- NiMn2TeO6 in P21/c: r2SCAN+U largest atomic magnetic moment 4.22 Bohr magnetons, spontaneous magnetization 0.00 T, energy advantage of parallel spin alignment over the best alternative arrangement -14 meV per magnetic atom
- CoS2O7 in C2: r2SCAN+U (remark: the magnetic order is undecided) magnetization M 0.3 Bohr magnetons per atom
- Ni2Ta6C3S6 in P-3m1: r2SCAN+rVV10 largest atomic magnetic moment 0.84 Bohr magnetons, spontaneous magnetization 0.00 T, Fermi-level spin polarization magnitude 0.0 %, energy advantage of parallel spin alignment over the best alternative arrangement -6 meV per magnetic atom
- Ba2Hg2O3I2 in P-1: HSE06 hybrid DFT calculated lowest direct bandgap 3.38 eV
- CdSnSeBr2 in Cmcm: G0W0 with the Wannier-Mott model (from r2SCAN) lowest direct exciton energy (G0W0+BSE) 3.14 eV
- VReBr6 in P-62m: r2SCAN+U+rVV10 enthalpy of formation -0.7 eV atom⁻¹
- B33 HfPt in Cmcm: GGA-PBE modulus of rigidity 57 GPa, Young's modulus (Y) 154 GPa
- NaBa2Nb3O10 in Amm2: r2SCAN meta-GGA magnetization M 0.0 Bohr magnetons per atom
- Cs6CoSe2Br5 in I-4m2: r2SCAN meta-GGA enthalpy of formation -1.6 eV atom⁻¹
- KCdInAs2 in I-4m2: HSE06 hybrid DFT calculated lowest direct bandgap 0.53 eV
- GaTcI4Cl3 in P21/m: r2SCAN+rVV10 density 4.52 g/cm^3, energy relative to competing phases 47 meV/atom, E_coh per atom 2.83 eV atom⁻¹
- rocksalt RbBr: r2SCAN+rVV10 magnetization M 0.0 Bohr magnetons per atom
- CuSe2S7 in C2, no spin: GGA-PBE density 2.08 g/cm^3, E_coh per atom 2.99 eV atom⁻¹
- AlSiCN in P3m1: HSEsol calculated lowest direct bandgap 5.44 eV, density 3.29 g/cm^3, energy relative to competing phases 34 meV/atom
- NaTlS2 in Pna21: r2SCAN meta-GGA enthalpy of formation -0.7 eV atom⁻¹
- SrIr2Sn2 in P4/nmm: r2SCAN meta-GGA modulus of rigidity 36 GPa, Young's modulus (Y) 97 GPa
- PaPt2Sn2 in P21/m: r2SCAN meta-GGA enthalpy of formation -0.6 eV atom⁻¹
- RbNb2MoRe3Te6 in Pm: r2SCAN meta-GGA magnetization M 0.0 Bohr magnetons per atom
- GeH2S3 in Cc: r2SCAN meta-GGA cell volume per atom 20 Å³/atom
- Hf3Co2PdSn3 in P-62m: r2SCAN meta-GGA modulus of rigidity 71 GPa, Young's modulus (Y) 183 GPa
- Ti2Nb3Ga3 in P63/mcm: r2SCAN meta-GGA enthalpy of formation -0.4 eV atom⁻¹
- Fe5O6 in P-1: r2SCAN+U density 5.28 g/cm^3, energy relative to competing phases 69 meV/atom
- Rb2Au3Tl in Pmma: r2SCAN meta-GGA magnetization M 0.0 Bohr magnetons per atom
- ZnMnS2 in P3m1: r2SCAN meta-GGA largest atomic magnetic moment 4.12 Bohr magnetons, spontaneous magnetization 0.00 T, energy advantage of parallel spin alignment over the best alternative arrangement -175.3 meV per magnetic atom
- Rb3InSn4 in Cmcm: r2SCAN meta-GGA magnetization M 0.0 Bohr magnetons per atom
- Al3PSe3 in Cm: r2SCAN meta-GGA cell volume per atom 24 Å³/atom
- SrFe2Ge2 in Pmmn: r2SCAN meta-GGA magnetization M 0.0 Bohr magnetons per atom
- LiH2PO4·H2O in P1, gap: HSE06, wavelength: 589, thickness: 500: r2SCAN+D4 calculated Kane energy parameter of the lowest vertical band-to-band transition 0.06 eV
- TbNiIn2 in Cmcm: GGA-PBE K0 81 GPa
- KAgO in P42/mmc: r2SCAN meta-GGA magnetization M 0.0 Bohr magnetons per atom
- SrNiAs in P-6m2: r2SCAN meta-GGA modulus of rigidity 40 GPa, Young's modulus (Y) 101 GPa
- Mn2TcO4 in Imma: r2SCAN+U enthalpy of formation -1.9 eV atom⁻¹